{"compound": "wurtzite ZnO", "space_group": "P63mc", "system": "Na on Zn's site next to S on O's site, charge 0, spin 1/2, about C3v symmetry, nucleus: Zn with 4 O at 1.96 to 1.98 Å, 4.58 Å from the atom with the most spin, mean of 6 alike", "method": "DD-PBE0 on HSE06 geometries", "remark": "this charge is never the stable one; the isotropic part lacks core polarization", "isotropic ⁶⁷Zn hyperfine coupling a [MHz]": -2.28, "axial ⁶⁷Zn hyperfine coupling b (A∥ = a + 2b) [MHz]": 0.28}